DFT results

- CoCr (space group Pnma, No. 62): LDA (remark: doubtful: it includes the strain energy of another functional's geometry) energy relative to the P4/mmm structure 40.42 meV/atom
- MoTiN2 (space group P63/mmc, No. 194), [1-100]–[0001] shear strain: +0.75%: vdW-DF-cx calculated band gap 0.00 eV
- Ba4SbTe2I (space group P2, No. 3): r²SCAN hole mass (harmonic mean over directions) 0.471 m_e, energy relative to the I4/mmm order -2.082 meV/atom
- HfZrCr4 (space group P-3m1): HISS density of states within about 0.4 eV of the Fermi level 0.513 states/eV per atom
- HfSn3O8 (space group P2): r²SCAN mean electron effective mass 0.30 electron masses
- CuPbF4 (space group C2/m, No. 12): PBEsol net magnetic moment 0.17 μB per atom
- GaY3Se2 (space group C2/m, No. 12): r²SCAN density of states within about 0.4 eV of the Fermi level 0.362 states/eV per atom, energy relative to the Immm order 24.28 meV/atom
- Sn4LaSr (space group P2/m, No. 10): WC (remark: without LO-TO splitting) highest zone-center phonon frequency 149 cm⁻¹
- alpha-Ta2C (space group P-3m1), +1.5% biaxial strain in the (11-20) plane: TASK (remark: doubtful) mean Fermi velocity 4.738 10⁵ m/s
- Mo4SeTe7 (space group Pm, No. 6): r²SCAN+rVV10 formation energy -0.35 eV per atom
- Si2CN4 (space group Aea2, No. 41), uniaxial strain ∥ [010]: +0.5%: PBEsol mean electron effective mass 1.00 electron masses
- TaNiF6 (space group C2/m, No. 12): rev-vdW-DF2 volume 14.1 Å³ per atom